{"compound": "trigonal Ti₃Te₂S₄", "space_group": "P-3m1, #164", "method": "r2SCAN+rVV10", "density [g/cm3]": 4.50, "signed distance to the hull of all other phases (positive above) [meV/atom]": 74, "cohesive energy E_c [eV per atom]": 4.82, "Fermi-level density of states [per eV per atom]": 0.31}
{"compound": "Ag2Au4Ga3Al3O12", "space_group": "P2/m", "method": "hybrid DFT (HSE06)", "calculated minimum direct band gap [eV]": 1.97, "calculated band gap in the presence of spin-orbit coupling [eV]": 1.88, "density [g/cm3]": 8.88, "signed distance to the hull of all other phases (positive above) [meV/atom]": 13}
{"compound": "rhombohedral Li₈Ti₁₂B₃₂Cl", "space_group": "R-3m, #166", "method": "DFT (r2SCAN)", "volume [A^3/atom]": 10}
{"compound": "Au17Al18S36Br", "space_group": "P-6m2", "method": "B3LYP", "calculated band gap in the presence of spin-orbit coupling [eV]": 3.16, "density [g/cm3]": 5.72, "signed distance to the hull of all other phases (positive above) [meV/atom]": 57}
{"compound": "tetragonal TaRh₃Al₂(102) slab", "space_group": "P4/mmm, #123", "method": "DFT (r2SCAN)", "surface energy σ [J/m^2]": 2.5}
{"compound": "hexagonal FeCo₁₁", "space_group": "P-62m, #189", "method": "DFT (r2SCAN)", "formation enthalpy [eV per atom]": 0.0}
{"compound": "rhombohedral ZnAlSbTe", "space_group": "R3m, #160", "method": "HSE06+D3", "calculated minimum direct band gap [eV]": 2.16, "calculated band gap in the presence of spin-orbit coupling [eV]": 1.91, "density [g/cm3]": 5.10, "signed distance to the hull of all other phases (positive above) [meV/atom]": 11}
{"compound": "orthorhombic NiHfF₇(001) slab", "space_group": "P2₁2₁2₁, #19", "method": "r2SCAN+rVV10", "electron affinity at the semilocal level [eV]": 9.46, "semilocal ionization energy [eV]": 10.22}